Calculated properties

Formula	Space group	System	Functional	Remark	Result
strontium hafnium oxide Sr₂Hf₃O₈	C2/m, no. 12	thulium atom occupying a strontium lattice site (Tm(Sr)), in the growth environment that most promotes this defect	r2SCAN with HSE06 band edges	further charges may be stable	formation energy at the VBM for charge state +1 -3.99 eV; formation energy at the VBM for charge state 0 1.21 eV
HgTeS (62.9% S)	F4̄3m, no. 216	random solid solution	r2SCAN+rVV10	-	V/N 29 Å³/atom
Mg₃W₂Al₁₈ intermetallic	Fd3̄m, no. 227	(110) facet, terminated by half a plane of Al, with half a plane of MgW, 2 Al, 2 Al, half a plane of Al and Mg₂WAl₄ beneath	r2SCAN meta-GGA	-	workfunction 4.3 eV
manganese tin germanide Mn₃Sn₂Ge	P6/mmm, no. 191	(101̄1) facet, Sn-terminated, with MnGe beneath	r2SCAN meta-GGA	-	workfunction 4.7 eV
Y₂K₅Si₄O₁₃F	P2₁/m, no. 11	vacant potassium site (Va(K)), crystallographic site 2e, x/a = 0.3, y/b = 0.25, z/c = 0.49	r2SCAN with HSE06 band edges	further charges may be stable	FWHM at room temperature of the luminescence from electron capture by a centre of charge 0 0.75 eV
m-HfO₂	-	complex of a tin atom occupying a hafnium lattice site and a vacant hafnium site (Sn(Hf)–Va(Hf))	HSE06 hybrid DFT	the host may rearrange around Sn_Hf–v_Hf(-1); the host may rearrange around Sn_Hf–v_Hf(-2); Sn_Hf–v_Hf can rearrange into a lower defect	(−/2−) charge transition level above the VBM 2.01 eV; (−/2−) charge transition level below the CBM 3.68 eV
Sb4(P2Se6)3	P21/c	As on Se's site, site 4e at 0.16 0.65 0.11	HSE06 hybrid DFT	-	(+/−) charge transition level above the VBM 0.78 eV; (+/−) charge transition level below the CBM 1.29 eV
calcium tin bromide CaSn₃Br₈	R3̄m, no. 166	-	HSE06 hybrid DFT	-	calculated Eg (monolayer) 3.24 eV
lead aluminum oxide PbAl₂O₄	Ama2, no. 40	(010) facet, terminated by 2 Al, with 3 O beneath, from the bulk band edges	r2SCAN meta-GGA	-	electron affinity χ 2.6 eV
double perovskite OsNiBa₂O₆	-	-	r2SCAN meta-GGA	-	ΔEf -2.1 eV per atom
2H-MoS₂	P6₃/mmc, no. 194	hydrogen in an interstitial position (Hᵢ)	HSE06 hybrid DFT	The perfect crystal gains by a distortion that a defect or a carrier set off in another calculation, so it is probably unstable at 0 K, and these numbers are for the undistorted form	ZPL position for hole capture by a center of charge 0 0.95 eV; E_rel (h⁺ capture at q = 0) 0.54 eV; ⟨ħω⟩ (h⁺ capture, initial q = 0) 44 meV; lower limit of the Huang-Rhys parameter for hole capture at q = 0 12.4; classical barrier ΔEb for non-radiative hole capture in the 0 charge state 0.08 eV
magnesium tin nitride MgSnN₂	I4̄2d, no. 122	antisite tin on the magnesium sublattice (Sn(Mg))	r2SCAN with HSE06 band edges	further charges may be stable	(2+/+) charge transition level above the VBM 2.07 eV; (2+/+) charge transition level below the CBM 0.11 eV; (+/0) charge transition level above the VBM 2.15 eV; (+/0) charge transition level below the CBM 0.03 eV
C₂H₆O₆P₂Pu (100)	P2₁/c, no. 14	H-terminated, with 2 H beneath, from the bulk band edges	r2SCAN+rVV10	-	electron affinity χ 4.5 eV
TmCr₄Al₈ intermetallic	I4/mmm, no. 139	(100) facet, TmAl₄-terminated, with Al beneath	r2SCAN meta-GGA	-	workfunction 4.3 eV
Ruddlesden–Popper Zr₂Ba₃O₇	-	manganese atom occupying a zirconium lattice site (Mn(Zr))	HSE06 hybrid DFT	further charges may be stable	(+/0) charge transition level above the VBM 0.27 eV; (+/0) charge transition level below the CBM 4.41 eV; (0/−) charge transition level above the VBM 2.12 eV; (0/−) charge transition level below the CBM 2.56 eV; (−/2−) charge transition level above the VBM 3.02 eV; (−/2−) charge transition level below the CBM 1.66 eV
BeZnGe₂N₄	I4̄, no. 82	lithium atom occupying a zinc lattice site (Li(Zn)), μi fixed by the host's decomposition phases	r2SCAN with HSE06 band edges	further charges may be stable	formation energy at the VBM for charge state 0 2.16 eV; formation energy at the VBM for charge state -1 2.78 eV
γ-MoCuO₄ (010)	P1̄, no. 2	O-terminated, with O, Cu, MoO and O beneath, from the bulk band edges	HSE06 hybrid DFT	-	VBM depth below vacuum 8.0 eV
As₂Se₂S	C2/m, no. 12	Sm on the As site, site multiplicity 4, Wyckoff letter i, coordinates 0.29, 0, 0.87	r2SCAN+rVV10 with HSE06 band edges	further charges may be stable; 4f levels left out	(0/2−) charge transition level above the VBM 0.81 eV; (0/2−) charge transition level below the CBM 0.30 eV
kyanite-type Al2GeO5	P-1	interstitial Al, in the growth that favours it most	r2SCAN with HSE06 band edges	further charges may be stable	defect formation energy with EF halfway between the VBM and CBM 3.52 eV
CdI2-type NiO₂	-	chlorine atom occupying an oxygen lattice site (Cl(O)), μi fixed by the host's decomposition phases	r2SCAN+rVV10 with HSE06 band edges	-	defect formation energy with EF halfway between the VBM and CBM 2.08 eV
sodium calcium aluminum phosphide Na₃Ca₃AlP₄	P6₃mc, no. 186	(213̄0) facet, terminated by Na (out of NaCa), with Ca, Na (out of NaAlP), P, P, Ca, Na, P, AlP (out of NaAlP), Ca (out of NaCa) and NaCa beneath	r2SCAN meta-GGA	-	depth of empty surface states below the conduction band minimum 0.25 eV; scalar surface stress ½ Tr f (positive if tensile) 0.0 N/m
BeZnSi2As4	I-4	Li on Zn's site	HSE06 hybrid DFT	-	(0/−) charge transition level above the VBM 0.05 eV; (0/−) charge transition level below the CBM 1.71 eV
CdSbP	C2, no. 5	vacant phosphorus site (Va(P))	DD-RSH-CAM	-	(+/0) charge transition level above the VBM 0.65 eV; (+/0) charge transition level below the CBM 0.00 eV
(Lu₀.₁Sc₀.₉)₂Si₂O₇	C2/m, no. 12	random solid solution	r2SCAN meta-GGA	-	ΔEf -3.4 eV per atom